Simulation summary

| compound | space group | theory | result |
|---|---|---|---|
| BNH2 | Pmma | HSE06 | calculated Eg (direct) 4.15 eV |
| CuBe2AlTe4 | I-42m | r2SCAN | ε_elec from r2SCAN 7.66 |